{"compound": "KBaIr", "space_group": "P4/nmm", "method": "r²SCAN", "ρ [g/cm^3]": 4.78, "energy relative to competing phases [meV per atom]": 569, "atomisation energy per atom [eV atom⁻¹]": 2.98, "total density of states (TDOS) at E_F [per eV per atom]": 0.62}
{"compound": "Zr3Te", "space_group": "I-4", "method": "r²SCAN", "ρ [g/cm^3]": 7.25, "energy relative to competing phases [meV per atom]": -20, "atomisation energy per atom [eV atom⁻¹]": 5.40, "total density of states (TDOS) at E_F [per eV per atom]": 0.70}